Computed values

At the rev-vdW-DF2 level, the reaction Ir(PF3)* → Ir* + PF3* on Ir(111) (remark: this method missed its lab check) shows a reaction barrier measured from the adsorbed reactant of 0.57 eV. According to RPBE//rev-vdW-DF2, *(CH$_{3}$)$_{3}$CN → *CH$_{3}$C(CH$_{2}$)(CH$_{3}$)N + *H over Mo(321) has a reaction barrier measured from the adsorbed reactant of 1.24 eV. According to r²SCAN+rVV10//rev-vdW-DF2, the reaction cyclo[CH2CH2CHCHCH]* → CpH* + H* on Mo/N-terminated β-Mo2N(001) (remark: the same calculation in rev-vdW-DF2 missed its lab check) has a reaction barrier measured from the adsorbed reactant of 0.44 eV. According to r²SCAN+rVV10//rev-vdW-DF2, C$_{2}$H$_{5}$(a) → CH$_{3}$CH(a) + H(a) on NiSi(111)-Ni/Si (remark: the same calculation in rev-vdW-DF2 missed its lab check; the barrier may be too low, as DFT didn't follow the whole path) has a reaction barrier measured from the adsorbed reactant of 1.38 eV. According to rev-vdW-DF2, cyclo[CH(SiCl$_{3}$)CHCHCHCH]* + * → cyclo[CH(SiCl$_{2}$)CHCHCHCH]* + Cl* on CoSi(100) (Co/Si-terminated) (remark: this method missed its lab check; DFT didn't follow the whole path) has a reaction barrier measured from the adsorbed reactant of 0.69 eV and an apparent activation energy relative to the gas-phase reactant of -0.89 eV. According to rev-vdW-DF2, the ALD surface step Al(N(CH3)2)Cl2* → AlCl2* + N(CH3)2* on the Al/Sc-terminated Al3Sc(111) slab (remark: this method missed its lab check) has a reaction barrier measured from the adsorbed reactant of 0.83 eV and an apparent activation energy relative to the gas-phase reactant of -1.20 eV. According to RPBE//rev-vdW-DF2, the reaction COOH* → CO2* + H* on Ru(0001) has a reaction barrier measured from the adsorbed reactant of 1.15 eV. According to RPBE//rev-vdW-DF2, decomposition of adsorbed SiH$_{2}$N(CH$_{3}$)$_{2}$ to adsorbed N(CH$_{3}$)$_{2}$ and adsorbed SiH$_{2}$ on the W(110) surface has a reaction barrier measured from the adsorbed reactant of 0.33 eV. At the r²SCAN+rVV10//rev-vdW-DF2 level, Cl atom transfer from adsorbed SiH$_{2}$Cl to the Si-terminated Mo$_{5}$Si$_{3}$(110) surface, leaving SiH$_{2}$* (remark: the same calculation in rev-vdW-DF2 missed its lab check) shows a reaction barrier measured from the adsorbed reactant of 1.02 eV. At the RPBE//rev-vdW-DF2 level, the decomposition of adsorbed CHNH$_{2}$ to adsorbed CNH$_{2}$ and adsorbed H on silicon-terminated TiSi(210) (indexed with b < c < a) shows a reaction barrier measured from the adsorbed reactant of 1.01 eV. According to optB88-vdW//rev-vdW-DF2, *CH$_{3}$C(CH$_{2}$)(CH$_{3}$)N → *CH$_{3}$C(CH$_{3}$)N + *CH$_{2}$ on the Si-terminated (10-12) facet of TaSi$_{2}$ (remark: the same calculation in rev-vdW-DF2 missed its lab check; the barrier may be far too high, as the path may not begin at the reactant's lowest pose) has a reaction barrier measured from the adsorbed reactant of 1.40 eV. At the RPBE//rev-vdW-DF2 level, splitting of chemisorbed SiClI into adsorbed SiCl and an iodine adatom on Si-terminated C54-type TiSi$_{2}$(111) shows a reaction barrier measured from the adsorbed reactant of 0.55 eV.